First-principles data

LaTi2Si2C (P4/mmm), on the lattice of LaV2Si2C
functional: BEEF-vdW
D(E) averaged from about 0.2 eV below to about 0.2 eV above E$_{F}$: 0.415 states/eV per atom